First-principles data

[Ru(HO2)2(H2O)4]2+ in water (octahedral, triplet, ligand bound by 2 O, protonated at O ×2; ligand, in any protonation state: peroxide) was studied in B3LYP-D4/C-PCM with 12 explicit outer waters (remark: a ligand is largely a radical, so the oxidation state is only formal), where its avg. d(Ru–O_ligand) equals 1.905 Å, its mean ruthenium–oxygen distance for inner-sphere water ligands equals 2.068 Å, its number of solute–H···OH₂ hydrogen bonds to the outer waters equals 9 and its no. of H-bonds accepted from outer H₂O equals 1.